DFT results

IrCo<sub>9</sub> (P-6m2), palladium replacing cobalt (site 1 of 5), 3.7% Pd-doped
functional: GGA-PBEsol
DOS within ~0.4 eV of E<sub>F</sub>: 1.051 states/eV per atom
spin polarization P close to the Fermi level: -35.11 %
net μ<sub>spin</sub> per cell: 42.52 μB
largest on-site spin moment: 1.718 μB